Calculations on the reaction MoO2Cl2 → MoO2Cl* + Cl* at a full inhibitor layer of methoxytrimethylsilane (bound by SiMe3(OMe) → SiC4H11O* + ½ H2; 2.6 per nm²) on clean Mo(110) (supercell area of 1.54 nm²) with r2SCAN+rVV10 (remark: an unconfirmed saddle) yield a reacting Mo-Cl distance at the transition state (shorter of two) of 2.52 Å, a reacting Mo-Cl distance at the transition state (longer of two) of 2.80 Å and a reacting Mo-Mo distance at the transition state of 2.61 Å.